Computed values

Formula	Case	Functional	Remark	¹⁷O quadrupole coupling C_Q (eQV_zz/h) [MHz]
low-density amorphous structure of InGaZnO$_4$ at 5.53 grams per cubic centimetre	O atom (bonded to 3 Ga; 3.52 Å from the defect) at interstitial H (charge -1; as a hydroxyl; nearest metals Ga at 2.4 Å, Ga at 2.5 Å, Zn at 2.5 Å, Zn at 2.7 Å and In at 2.9 Å)	LAK on r2SCAN geometries	such values missed their lab check; a learned potential made the glass; metals trap two of the electrons, and in HSE06 such forms are almost never as stable as charge +1; includes a lasting rearrangement of the glass	5.24